First-principles data

WRh3 (P63/mmc), palladium atom occupying a rhodium lattice site, 1 in 18 | r²SCAN | substitutional energy: 0.55 eV
Ca3Cu4 (R-3), silver atom occupying a copper lattice site (site 1 of 3), 1 in 16 | WC (remark: doubtful: it includes the strain energy of another functional's geometry) | substitutional energy: -0.45 eV
Co2Sn13 (P-1), germanium atom occupying a tin lattice site (site 1 of 7), 1 in 26 | HSE | substitutional energy: -0.01 eV
Sr2PdCu4Sb3 (C222), Ga substituting for Sb (4-fold site), 1 in 9 | DFT-LDA (remark: doubtful: it includes the strain energy of another functional's geometry) | substitutional energy: 0.45 eV
Cd3HgS2Te2 (R3m), bismuth atom occupying a tellurium lattice site (next to 1 Cd and 3 Hg), 1 in 8 | r²SCAN | substitutional energy: 1.26 eV
SnGe5 (Cm), In substituting for Sn, 1 in 6 | r²SCAN+D3(BJ) (remark: doubtful: it includes the strain energy of another functional's geometry) | substitutional energy: 0.10 eV
ε-Ti2N, cadmium atom occupying a titanium lattice site, 1 in 16 | HSE | substitutional energy: 4.36 eV
LaPdGaAl (R3m), germanium atom occupying a gallium lattice site, 1 in 8 | r²SCAN+SOC (remark: doubtful: it includes the strain energy of another functional's geometry) | substitutional energy: -0.32 eV
LiH2OCl (Pmma), selenium atom occupying a chlorine lattice site, 1 in 8 | HSE | substitutional energy: 3.10 eV
SnGe6 (P-1), Al substituting for Sn, 1 in 4 | r²SCAN (remark: doubtful: it includes the strain energy of another functional's geometry) | substitutional energy: -0.02 eV
HfTaSSe3 (P3m1), bromine atom occupying a sulfur lattice site, 1 in 4 | HSE06+D3(BJ) (remark: doubtful: it includes the strain energy of another functional's geometry) | substitutional energy: -0.32 eV
chalcopyrite MgSiP2 (I-42d), Hf substituting for Mg, 1 in 10 | PET-OMat-S (machine-learned potential) | substitutional energy: 1.29 eV
HfZr2SnSe8 (P-3m1), Nb substituting for Hf, 1 in 4 | PET-OMat-S+D3(BJ) (machine-learned potential) | substitutional energy: 2.07 eV
Sb2Se3 (P21/m), arsenic atom occupying a selenium lattice site (site 3 of 3), 1 in 24 | r²SCAN-L (remark: doubtful: it includes the strain energy of another functional's geometry) | substitutional energy: 0.83 eV
Ti2Ni2Al (P4/mbm), Cu substituting for Ni, 1 in 12 | r²SCAN | substitutional energy: 0.60 eV
MgPtTe (F-43m), iodine atom occupying a tellurium lattice site, 1 in 8 | HSE (remark: doubtful: it includes the strain energy of another functional's geometry) | substitutional energy: 1.72 eV